ωB97M-V//r2SCAN+rVV10 gives amorphous Al<sub>2</sub>O<sub>3</sub> bearing 7.2 OH per nm², with adsorbed CF<sub>3</sub>COOH (coverage 0.90 per nm², intact) (remark: not checked against measurements; one small patch, and a learned potential made the glass; the surface is metastable, as it has a lower form; at best metastable, as a reacted form is lower in r2SCAN+rVV10) an adsorption energy (negative if bound) of -1.28 eV.

r2SCAN+rVV10//rev-vdW-DF2 gives CH<sub>3</sub>F on the (211) surface of rhodium (remark: the same calculation in rev-vdW-DF2 missed its lab check; the slab's lower magnetic state isn't used) an adsorption energy E<sub>ads</sub> (negative = bound) of -0.49 eV and a formation energy (gas-phase references: CH<sub>4</sub>, HF, H<sub>2</sub>) of 0.71 eV.

rev-vdW-DF2 predicts that octafluorocyclobutane adsorbed on W(110), with half a layer of O in threefold hollows (2×1) (coverage 0.88 per nm², intact) (remark: not checked against measurements) has an adsorption energy (negative if bound) of -0.32 eV.

r2SCAN+rVV10 in VASP predicts that atomic H adsorbed on Si0.5Ge0.5(100), with OH on each dimer's Si and H on its Ge, on alternate sides of the row (coverage 0.82 per nm²) (remark: not checked against measurements; one random arrangement of the alloy; a bond of the surface opens) has an adsorption energy (negative if bound) of -1.53 eV and an adsorption energy using one-half the total energy of free H<sub>2</sub> as the zero of 0.80 eV.

r2SCAN+rVV10//rev-vdW-DF2 gives C<sub>2</sub>H<sub>6</sub> on Al/Ni-terminated NiAl(110) (remark: the same calculation in rev-vdW-DF2 missed its lab check) an adsorption energy E<sub>ads</sub> (negative = bound) of -0.21 eV and an energy of formation from CH<sub>4</sub>(g) and H<sub>2</sub>(g) of 0.59 eV.

HSE06-D3//r2SCAN+rVV10 gives NH<sub>3</sub> on hydroxylated α-cristobalite SiO<sub>2</sub>(101) with 4.9 Q3 silanols per nm² (coverage 0.61 per nm², intact) (remark: the same calculation in r2SCAN+rVV10 missed its lab check) an adsorption energy (negative if bound) of -0.71 eV.

rev-vdW-DF2//r2SCAN+rVV10 predicts that O<sub>3</sub> on an initially clean, non-crystalline InGaZnO<sub>4</sub> surface (coverage 0.86 per nm², intact) (remark: not checked against measurements; the gap nearly closes, so it's sensitive to the cell and method; one small patch, and a learned potential made the glass) has an adsorption energy (negative if bound) of -0.78 eV.

RPBE predicts that AsH<sub>3</sub> on clean Ru(0001) (coverage 0.99 per nm², intact) (remark: the same calculation in r2SCAN+rVV10 missed its lab check; at best metastable, as a reacted form is lower in r2SCAN+rVV10) has an adsorption energy (negative if bound) of -0.73 eV.

vdW-DF2 gives chlorotrimethylsilane on the clean Ta(110) surface (coverage 0.81 per nm², intact) (remark: the same calculation in r2SCAN+rVV10 missed its lab check; at best metastable, as a reacted form is lower in r2SCAN+rVV10) an adsorption energy (negative if bound) of -0.38 eV.

ωB97M-V//r2SCAN+rVV10 gives NH<sub>3</sub> adsorbed on a bare InAs(110) slab (coverage 0.64 per nm², intact) (remark: the same calculation in r2SCAN+rVV10 missed its lab check) an adsorption energy (negative if bound) of -1.17 eV.

optB88-vdW//rev-vdW-DF2 predicts that (CH3)2NNH2 adsorbed on Ir(111) precovered with 11.6 F per nm² (1.03 nm² cell) (remark: the same calculation in rev-vdW-DF2 missed its lab check on clean surfaces) has an adsorption energy E<sub>ads</sub> (negative = bound) of -4.02 eV and a ΔE<sub>ads</sub> relative to the clean surface (positive = weaker adsorption) of -2.20 eV.

rev-vdW-DF2//r2SCAN+rVV10 gives NH3 adsorbed on fluorinated bixbyite In2O3(111), with 10.1 F per nm² (coverage 0.56 per nm², intact) (remark: not checked against measurements; one of several forms of this termination; a bond of the surface opens) an adsorption energy (negative if bound) of -1.63 eV.

optB88-vdW//rev-vdW-DF2 predicts that SiHCl<sub>3</sub>/δ-Ni<sub>2</sub>Si(100) (Ni-terminated, axes b < a < c) (remark: the same calculation in rev-vdW-DF2 missed its lab check; some starts fell apart, so it may be short-lived) has an adsorption energy E<sub>ads</sub> (negative = bound) of -1.52 eV and a formation energy (gas-phase references: HCl, SiH<sub>4</sub>, H<sub>2</sub>) of -4.01 eV.

ωB97M-V//r2SCAN+rVV10 gives ZnMe2 adsorbed on bare anatase TiO2(101) (coverage 0.86 per nm², intact) (remark: not checked against measurements) an adsorption energy (negative if bound) of -0.80 eV.

optB88-vdW//rev-vdW-DF2 gives SiO* on Si-terminated Mo<sub>3</sub>Si(110) (remark: the same calculation in rev-vdW-DF2 missed its lab check) an adsorption energy E<sub>ads</sub> (negative = bound) of -2.52 eV and a formation energy (gas-phase references: H<sub>2</sub>O, SiH<sub>4</sub>, H<sub>2</sub>) of -1.29 eV.

RPBE//rev-vdW-DF2 gives SiH4 adsorbed on Ni/Si-terminated NiSi(010) (axes b < a < c) (remark: the same calculation in rev-vdW-DF2 missed its lab check; some starts fell apart, so it may be short-lived) an adsorption energy E<sub>ads</sub> (negative = bound) of -0.23 eV.